Simulation summary

Within DFT (LDA), an ordered Sn0.5Ge0.5Te(110) slab [P4/mmm] (film thickness 6.1 Å) (remark: doubtful: it includes the strain energy of another functional's geometry) is found to have a surface energy σ of 0.3 J m-2. Within SCC-DFTB (tight binding), a 3C-Ag(001) slab (film thickness 4.1 Å) is found to have a surface energy σ of 1.2 J m-2. As measured, Ag (Fm-3m) has a mean surface energy of 1.14 J/m² (crystal-vapor). a HfN(10-10) slab [P63/mmc] (film thickness 5.4 Å) was studied in SevenNet-l3i5 (machine-learned potential), where its surface energy σ equals 2.0 J m-2. a VMnB2(010) slab [Amm2] (film thickness 9.0 Å) was studied in MACE-MPA-0 (machine-learned potential), where its surface energy σ equals 3.4 J m-2. a FeAlF5(100) slab [Immm] (film thickness 9.0 Å) was studied in DFT-PBEsol, where its surface energy σ equals 0.7 J m-2. The (110) surface of zinc-blende TiC [F-43m] (10.0 Å film) was studied in DFT-PBE, where its surface energy σ equals 1.9 J m-2. In experiments on TiC (Fm-3m), the mean surface energy is 1.19 J/m² (polycrystal). a Ti3Ta3Ru4Cu2(10-10) slab [P-3m1] (film thickness 11.4 Å) was studied in DFT-PBE, where its surface energy σ equals 2.3 J m-2. a NaFeO2(11-20) slab [R-3m] (film thickness 4.3 Å) was studied in DFT (LDA), where its surface energy σ equals 1.4 J m-2. Within PBEsol+D3(BJ), the (11-20) surface of CuPt-ordered Ga2PAs [R3m] (3.9 Å film) (remark: doubtful: it includes the strain energy of another functional's geometry) is found to have a surface energy σ of 0.9 J m-2. a Si2GeN4(010) slab [P21/m] (film thickness 7.5 Å) was studied in rVV10 (remark: doubtful: it includes the strain energy of another functional's geometry), where its surface energy σ equals 2.6 J m-2. a B2 KCl(110) slab (film thickness 15.9 Å) was studied in r2SCAN+D4 (remark: doubtful: it includes the strain energy of another functional's geometry), where its surface energy σ equals 0.3 J m-2. Experiment gives KCl (Fm-3m) a surface energy of 0.11 J/m² (298 K). Within SevenNet-l3i5+D3(BJ) (machine-learned potential), the (001) surface of wolframite-type ScTaO4 [P2/c] (5.2 Å film) is found to have a surface energy σ of 1.4 J m-2. a RuAl2(10-10) slab [P-3m1] (film thickness 14.8 Å) was studied in PET-OMat-S (machine-learned potential), where its surface energy σ equals 1.5 J m-2. a Ba2ZnO3(001) slab [C2/c] (film thickness 6.2 Å) was studied in MACE-MPA-0 (machine-learned potential), where its surface energy σ equals 0.7 J m-2. The (100) surface of Hf3C2N [C2/m] (20.5 Å film) was studied in DFT-PBE (remark: doubtful: it includes the strain energy of another functional's geometry), where its surface energy σ equals 1.6 J m-2. Within DFT-PBEsol, a rock-salt CaTe(110) slab [Fm-3m] (film thickness 11.1 Å) is found to have a surface energy σ of 0.7 J m-2.